DFT results

Task: estimate the HSE result for CoC2PO4NH6 (space group No. 2).
Answer: calculated band gap 5.11 eV